Computed values

We ran PBEsol with a finer k-mesh on r2SCAN+rVV10 geometries on a shorted capacitor of tetragonal (P42/nmc) ZrO2 (100) between O-ended RuO2(100) electrodes (8 cation planes thick, clamped to the polar phase's lattice, pseudocubic indices, fourfold axis in the plane along the polar phase's long axis, rutile RuO2 strained to fit the film, single domain) (remark: not checked against measurements; an electrode reconstructed; an interface reacted; an electrode reconstructed in the reference capacitor; the film didn't stay polar in the reference capacitor) and found that its energy relative to the same capacitor with a film that started polar is -9 meV per formula unit.